| crystal | case | method | remark | ¹⁷O quadrupolar coupling constant C_Q [MHz] |
|---|---|---|---|---|
| InGaZnO$_4$ in the amorphous phase | O atom (bonded to 3 In and 1 Zn; 3.17 Å from the defect) at an O vacancy holding two H (charge 0; as two H on metals; the missing O was bonded to 2 In and 1 Zn; nearest metals In at 2.0 Å, In at 2.4 Å, Zn at 3.2 Å, Ga at 3.3 Å and Ga at 3.6 Å) | LAK on r2SCAN geometries | such values missed their lab check; a learned potential made the glass | -1.94 |